gas-phase reaction SiPh(OMe)3 + H2O → SiPh(OH)(OMe)2 + MeOH | CCSD(T)//PBE0-D3(BJ) (remark: not checked against measurements) | reaction enthalpy at 298 K 5.1 kJ/mol
bare W(110), reaction AlMe2(OiPr) → AlC4H10O* + CH3* (AlMe2(OiPr) = isopropoxodimethylaluminium) at a full inhibitor layer of aniline (bound by aniline → C6H6N* + ½ H2; 2.0 per nm²), 1.48 nm² cell, gas at 10 Pa | transition-state theory on r2SCAN+rVV10 (remark: not checked against measurements; a higher saddle may lie on the way; the product can fall back, so it assumes a further step that takes 1 s; with estimated vibrations) | log10 of the net rate per site in s⁻¹, ignoring competing reactions (150 °C) 1.3 | log10 of the net rate per site in s⁻¹, ignoring competing reactions (250 °C) 1.0 | log10 of the net rate per site in s⁻¹, ignoring competing reactions (350 °C) -0.4
5-layer stack of BN in Ab Bc Ab Bc Ab stacking, atomic planes listed from the bottom, A/B/C for anions and a/b/c for cations | rev-vdW-DF2 with spin-orbit coupling (remark: not checked against measurements) | calculated band gap 4.30 eV
silicon (Si), complex formed by a substitutional In dopant and a substitutional B dopant, overall spin moment 1 μB when the defect charge is -1, 0 μB when it is -2 | DD-r2SCAN (remark: the pair isn't bound at some charges; such values missed their lab check) | emission width at 0 K (electron capture at charge -1) 0.16 eV | emission width at 0 K (hole capture at charge -2) 0.13 eV
zero-bias MIM junction of FE Hf$_{0.5}$Zr$_{0.5}$O$_2$(001) (Pca2_1) with Mo(110) on both sides, 8 cation planes thick, ordered alloy, bcc Mo strained to fit the film, abrupt single-domain model, polarization counted from cubic fluorite, with 1 O removed for each outermost cation at its top interface | LDA on r2SCAN+rVV10 geometries (remark: not checked against measurements) | difference between the polarities in the two interfaces' mean electron barrier (polarized up minus down) -0.43 eV | energy difference between the polarities (polarized up minus down) 0.20 J/m²
calcium- and tantalum-codoped wurtzite GaN, with 4.17% and 2.08% of cation sites occupied, respectively, zero stress, single Ga$_{45}$Ca$_2$TaN$_{48}$ SQS, monodomain state | hybrid DFT (HSE06) (remark: not checked against measurements) | piezoelectric constant e33 0.84 C/m² | piezoelectric constant e31 -0.41 C/m² | piezoelectric constant e15 -0.29 C/m² | piezoelectric constant e31,f of a clamped film -0.65 C/m²
gaseous AlH3(SMe2), name: (dimethyl sulfide)trihydridoaluminium | ωB97X-D3(BJ) | Hirshfeld charge on the Al atom 0.23 e | Hirshfeld charge on each lone H on the central Al -0.19 e | Hirshfeld charge on the dimethyl sulfide ligand 0.33 e
Mo(110) (clean surface), reaction Ta(NMe2)5 → TaC8H24N4* + C2H6N* (Ta(NMe2)5 = pentakis(dimethylamido)tantalum), simulation cell cross-section 1.12 nm² | optB88-vdW//r2SCAN+rVV10 (remark: not checked against measurements) | reaction energy (from the separated reactants to the adsorbed products, with the surface annealed) -3.11 eV
clean Cu(100) slab, etch step CH3F(g) → CH3 (on 2 Cu) + F (on 2 Cu) (CH3F breaking its C-F bond), 1.01 nm^2 surface supercell | r2SCAN+rVV10 | zero-point correction to the activation barrier (from the adsorbed state) -0.13 eV | zero-point correction to the transition-state energy (relative to the separated reactants) -0.11 eV | zero-point correction to the adsorption energy before reaction 0.02 eV | zero-point correction to the reaction energy (from the separated reactants to the product) -0.10 eV
alpha-quartz silica (space group P3$_2$21, no. 154), complex formed by a Mg-for-Si substitution and a C-for-O substitution, charge 0, spin 1, about C1 symmetry, nucleus: O with 2 Si at 1.61 to 1.62 Å, 2.84 Å from the atom with the most spin | r2SCAN on HSE06 geometries (remark: the ground state is unsure) | quadrupole coupling eQVzz/h of ¹⁷O -4.76 MHz | net spin on the atom (in its Voronoi cell) 0.042 electrons
ReO$_2$(OH)⁺ formation from gas-phase ReO$_3$(OH) (e⁻ + ReO$_3$(OH) → ReO$_2$(OH)⁺ + O + 2e⁻) | CCSD(T)//ωB97X-D3(BJ) (remark: not checked against measurements; some of this molecule's thresholds have a large triples correction) | thermochemical threshold energy at 0 K 15.31 eV
m-hafnia, Pb-for-Hf substitution, charge 0, atom: O with 3 Hf at 2.17 to 2.23 Å and 1 Pb at 2.18 Å, 2.2 Å from the defect | r2SCAN ΔSCF (remark: such values missed their lab check) | core-level O 1s binding-energy shift (relative to the same site in the perfect crystal) 0.01 eV | core-level O 1s binding-energy shift (relative to the mean over O's sites in the perfect crystal) 0.25 eV | initial-state part of the O 1s shift (relative to the same site in the perfect crystal) 0.32 eV | final-state (screening) part of the O 1s shift (relative to the same site in the perfect crystal) -0.31 eV
reaction Co(SiCl$_3$)(CO)$_3$(g) + e⁻ → Co(CO)$_3$(g) + SiCl$_3$⁻(g) | ωB97M-V//ωB97X-D3(BJ) (remark: not checked against measurements; the double hybrid and the other functionals disagree) | thermochemical threshold energy at 0 K -0.81 eV
transition state for conversion of ZrF$_4$ and HCl into ZrClF$_3$ and HF by homogeneous vapor-phase protonolysis, via the spin-singlet route | ωB97X-D3(BJ) | Zr-F distance (breaking bond) 2.11 Å | Zr-F Mayer bond order (breaking bond) 0.49 | H-Cl distance (breaking bond) 1.50 Å | H-Cl Mayer bond order (breaking bond) 0.55 | Zr-Cl distance (forming bond) 2.65 Å | Zr-Cl Mayer bond order (forming bond) 0.51
gaseous RhClBr⁺, cation of: bromochlororhodium | ωB97M-V//ωB97X-D3(BJ) (remark: a ground state's spin is unsure) | ground-state spin multiplicity 3
t-phase ZrO$_2$ (space group P42/nmc) with 12.5 cation% Y and 12.5 cation% Nb, fully relaxed, single Zr$_{24}$Y$_4$Nb$_4$O$_{64}$ SQS | DFT (LDA) (remark: the same calculation in r2SCAN+rVV10 missed its lab check) | energy relative to the polar Pca21 phase -27.8 meV per formula unit
scission of the Si-N bond of Si(NH$_2$)(OH)$_2$-NHSiH$_3$ (a Si3N4 model cluster) by OH⁻ in aqueous solution, associative attack at 1 molar etchant, with 3 more water molecules included explicitly | PBE0-D3(BJ)/SMD//B3LYP-D4 (remark: this method missed its lab check) | Gibbs energy of the third intermediate relative to the separated reactants (adduct, 25 °C) -2.1 kJ/mol | Gibbs energy of the fourth intermediate relative to the separated reactants (adduct, 25 °C) 41.6 kJ/mol | Gibbs energy of the product complex relative to the separated reactants (25 °C) -32.3 kJ/mol
amorphous indium gallium zinc oxide with an atomic ratio of In:Ga:Zn = 4:2:3, In atom (bonded to 6 O; 3.48 Å from the defect) at interstitial H (charge -1; as H on metal; nearest metals Zn at 1.8 Å, In at 1.9 Å, Zn at 3.0 Å, Zn at 3.1 Å and In at 3.2 Å) | DFT (r2SCAN) (remark: such values missed their lab check, which had only other elements; a learned potential made the glass; usually not the lowest form at this charge) | quadrupole coupling C_Q of ¹¹⁵In 171 MHz | field-gradient asymmetry η 0.77
gas-phase reaction Pt(PF3)3 → Pt(PF3)2 + PF3 | CCSD(T)//PBE0-D3(BJ) (remark: not checked against measurements) | bond dissociation enthalpy at 298 K 117.2 kJ/mol
gaseous GaBr3(SMe2)⁻, doublet, in loosely held pieces, anion of: tribromo(dimethyl sulfide)gallium | ωB97X-D3(BJ) | zero-point energy 2.160 eV
an O vacancy in amorphous In-Ga oxide (In:Ga = 3:1), 180-atom sample no. 1 | HSE06 + transition-state theory with r2SCAN prefactors (remark: a learned potential made the glass; not checked against measurements) | log10 of the defect's diffusivity in cm²/s (charge +2, at 100 °C) -19.9 | log10 of the defect's diffusivity in cm²/s (charge +2, at 200 °C) -16.2 | log10 of the defect's diffusivity in cm²/s (charge +2, at 300 °C) -13.7 | log10 of the defect's diffusivity in cm²/s (charge +2, at 400 °C) -11.8
amorphous indium gallium zinc oxide with an atomic ratio of In:Ga:Zn = 2:1:2, O atom (bonded to 1 Ga and 3 Zn at 1.86 to 2.15 Å), undefected host, quenched structure no. 4 | HSE06 on r2SCAN geometries (remark: such values missed their lab check; a learned potential made the glass) | quadrupole coupling C_Q of ¹⁷O 3.09 MHz
ScRu3C (space group Pm-3m), (110) top surface, current along [001], single crystal with fully diffuse surfaces | r2SCAN + a Boltzmann size-effect model (remark: not checked against measurements; its bulk resistivity comes from a calculation that missed its lab check) | thin-film resistivity at 295 K (5 nm thick) 27.1 μΩ cm | thin-film resistivity at 295 K (10 nm thick) 20.5 μΩ cm | thin-film resistivity at 295 K (20 nm thick) 16.7 μΩ cm
amorphous InGaZnO$_4$, H atom (of a hydroxyl; nearest O at 0.992 and 1.58 Å; its O has Zn at 1.93 Å (which has 4 O), Ga at 1.96 Å (6 O)) at interstitial H (charge -1; as a hydroxyl; nearest metals Zn at 2.2 Å, Ga at 2.2 Å, Ga at 2.6 Å, Zn at 2.8 Å and In at 3.1 Å) | HSE06 on r2SCAN geometries (remark: such values missed their lab check, which had only other elements; a learned potential made the glass; metals trap two of the electrons, and in HSE06 such forms are almost never as stable as charge +1; includes a lasting rearrangement of the glass) | quadrupole coupling C_Q of ²H 0.203 MHz | field-gradient asymmetry η 0.13
gas-phase reaction B(CO)⁺ → B + CO⁺ | ωB97M-V//ωB97X-D3(BJ) (remark: not checked against measurements; unsure, as CCSD(T) disagrees) | dissociation energy at 0 K 6.76 eV
a-Si$_3$N$_4$ with an areal density of 4.3 per nm² for NH$_2$ and 4.3 per nm² for NH, reaction [C5HF6O2]* + RuO4 → [C5HF6O2]O2RuO2* at a full inhibitor layer of hexafluoroacetylacetone (enol) (bound by Hhfac + NH2* → C5HO2F6* + NH3; 1.7 per nm²), supercell area 1.16 nm², p$_{gas}$ = 10 Pa | transition-state theory on r2SCAN+rVV10 (remark: not checked against measurements; its edge-sharing tetrahedra may be unusually reactive; its electronic state is in doubt; one patch of a glass that a learned potential made; the slab has a lower form; with estimated vibrations) | log10 of the reverse rate constant in s⁻¹ (250 °C) 1.3
CH$_3$C(CH$_3$)NH* dissociation to CH$_3$C(CH$_3$)N* + H* over ε-TaN(10-11) with N termination | harmonic transition-state theory on r2SCAN+rVV10//rev-vdW-DF2 (remark: the same calculation in rev-vdW-DF2 missed its lab check on barriers) | log10 of the forward rate constant in s⁻¹ (200 °C) -2.6 | log10 of the forward rate constant in s⁻¹ (300 °C) 0.3 | log10 of the forward rate constant in s⁻¹ (400 °C) 2.3 | log10 of the backward rate constant in s⁻¹ (300 °C, per site at unit coverages) -3.7 | log10 of the reaction probability per collision from the gas (300 °C) 0.0
gaseous HOSiH2OSiH2F | ωB97X-D3(BJ) | dipole moment 0.62 D
ionizing collision of an electron with a free RuH(CO) molecule producing Ru(CO) + H⁺ + 2e | ωB97M-V//ωB97X-D3(BJ) (remark: not checked against measurements) | thermochemical threshold energy at 0 K 16.25 eV
gas-phase reaction Sc(Me-amd)Cp2 → Sc(CH3)Cp2 + CH3NCNCH3, Me-amd: N,N'-dimethylacetamidinate | optB88-vdW//PBE0-D3(BJ) (remark: not checked against measurements) | reaction enthalpy at 298 K 285.0 kJ/mol
bare Si0.5Ge0.5(100), with buckled dimers (p(2×2)), PCl3 adsorbed, 1.22 nm² cell, gas at 10 Pa | transition-state theory on r2SCAN+rVV10 (remark: not checked against measurements; one random arrangement of the alloy) | log10 of the equilibrium fractional coverage by the intact molecule, ignoring reactions (250 °C) -3.0
reaction CHCHCHCHCH* → CHCHCH* + C$_2$H$_2$* on Si-terminated MnP-type RhSi(011) (axes b < a < c) | harmonic transition-state theory on optB88-vdW//rev-vdW-DF2 (remark: the same calculation in rev-vdW-DF2 missed its lab check on barriers) | log10 of the forward rate constant in s⁻¹ (200 °C) 1.6 | log10 of the forward rate constant in s⁻¹ (300 °C) 3.7 | log10 of the forward rate constant in s⁻¹ (400 °C) 5.2 | log10 of the backward rate constant in s⁻¹ (300 °C, per site at unit coverages) 1.5